Calculated properties

Formula, Space group, Case, Functional, Remark, Result
α-quartz GeO2, P3121, "vacancy of Ge next to a vacancy of O, charge -2, atom: Ge with 4 O at 1.68 to 1.81 Å, 3.0 Å from the defect", r2SCAN, -, ground-state Bader charge of Ge 2.42 e; shift in the QTAIM atomic charge of Ge from its value in the defect-free crystal -0.10 e
HF-loaded (1.0 per nm²) GaN(10-10) with one NH2 bound to each top Ga and one H bound to each top N, -, 0.99 nm² supercell, HSE06//r2SCAN+rVV10, -, "vacuum-level shift ΔE_vac from the unmodified surface, with the slab-interior potential as reference 0.30 eV"
Ru(C6H6)(chd) adsorbed on Al-terminated RuAl(100) precovered with 14.9 Al per nm², -, "1.61 nm² cell, chd: 1,3-cyclohexadiene", rev-vdW-DF2, the layer is metastable, max. Ru-C bond length (adsorbate) 2.26 Å; maximum C-C bond length within the adsorbate 1.54 Å
"polar orthorhombic HfO2 (space group Pca2_1) with compensating V_O on 1.56% of O sites and La on 6.25% of cation sites, the dopants filling adjacent cation planes normal to the b axis in turn", -, "Hf30La2O63 supercell, cell shape and volume relaxed to zero stress", r2SCAN+rVV10, -, "average dynamical charge of La, Born (transverse) 4.27 e; average dynamical charge of Hf, Born (transverse) 5.18 e; average dynamical charge of O, Born (transverse) -2.60 e"
reaction Cu(P(CH3)3)(Cp)* → Cu(Cp)* + P(CH3)3* on Al-terminated θ-CuAl2(001) precovered with 16.4 H per nm², -, supercell area of 1.83 nm², harmonic transition-state theory on rev-vdW-DF2, "this method missed its lab check on clean surfaces' barriers; the surface itself rearranges; the layer rearranges into a higher form than its reference, and a lower one may exist; may include a further rebuilding of the surface; may be too fast, as any rise to the separated fragments isn't counted", "log10 of the forward rate coefficient in s⁻¹ at 200 °C 8.3; log10 of the forward rate coefficient in s⁻¹ at 300 °C 9.1; log10 of the forward rate coefficient in s⁻¹ at 400 °C 9.6; log10 of the reactive uptake coefficient at 300 °C, excluding site blocking by the layer -2.8"
a-InZnO (In:Zn = 5:1), -, "O atom (bonded to 4 In; 3.77 Å from the defect) at an O vacancy with one H 2.8 Å away (charge -1; as H on metal; the missing O was bonded to 2 In and 1 Zn; the metals nearest to the vacant site are In at 1.8 Å, Zn at 1.9 Å, In at 2.5 Å, Zn at 2.7 Å and In at 3.6 Å)", r2SCAN, "not checked against measurements; a learned potential made the glass; it may ionize in a larger cell; metals trap two of the electrons, and in HSE06 such forms are almost never as stable as charge +1; without the cell's charged background, about 0.2 eV higher per unit of positive charge; with the core hole its sign may differ", "initial-state oxygen 1s core-electron binding energy minus its mean value in the film without defects 0.01 eV; O 1s binding energy shift without final-state effects, relative to the same atom in the absence of the defect 0.06 eV"
bare Ir(111), -, "ordered monolayer of the phosphonic acid C12H11O3P (R-PO(OH)2 → RPO3H* + ½ H2, R = biphenyl-4-yl), 4.49 molecules per nm², 2 per cell", r2SCAN+rVV10 on rev-vdW-DF2 geometries, this kind of calculation missed its lab check; such changes were mostly too negative, work function difference (coated minus uncoated) -2.79 eV
monoclinic zirconia, "P21/c, #14", "nearest-neighbor La_Zr–La_Zr pair, charge -1, spin 1/2, about C1 symmetry, nucleus: O with 3 Zr at 2.06 to 2.15 Å, 2.56 Å from the atom with the most spin", r2SCAN on HSE06 geometries, this charge is never the stable one, atomic spin population (Voronoi partitioning) 0.081 electrons
wurtzite AlN, P63mc, "S on N's site next to Zr on Al's site, charge +1, spin 1/2, about Cs symmetry, nucleus: Al with 4 N at 1.86 to 1.90 Å, 3.23 Å from the atom with the most spin, mean of 2 alike", PBEsol on HSE06 geometries, the isotropic part lacks core polarization, ²⁷Al isotropic hyperfine coupling constant 7.50 MHz; b(²⁷Al) = (A∥ − A_iso)/2 0.87 MHz
H_i near the Al2O3/InAs(001) interface with In termination, -, "1.0 Å into the InAs from interface 2, the lower cation-terminated (001) face of InAs against Al2O3, bonded to 1 O at charge +1, bonded to 1 In at charge -1", HISS, one site in one model; shallow levels aren't counted, stable charge state across the InAs band gap 1 e
hafnon (hafnium silicate), -, Gd_Hf center, HSE06, a lower state may be missing; a further charge may be stable; not checked against measurements, highest thermodynamically stable charge state 1 e; lowest thermodynamically stable charge state -1 e
dissociation equilibrium [Y(C3H3O4)(H2O)7]²⁺ ⇄ H⁺ + [Y(C3H2O4)(H2O)5]⁺ + 2 H2O in aqueous medium, -, "ligand, in any protonation state: malonate", PBE0-D3(BJ)/SMD//B3LYP-D4 with 12 explicit outer waters, the same calculation in ωB97M-V/SMD missed its lab check; the method's mean absolute error on like measurements is 2.2 log units, pK_a at 25 °C -2.5